Calculated properties

| Crystal | Space group | Functional | Calculated band-gap energy [eV] |
|---|---|---|---|
| KNa3Np2S6 | C2/m, #12 | HSE06 | 2.22 |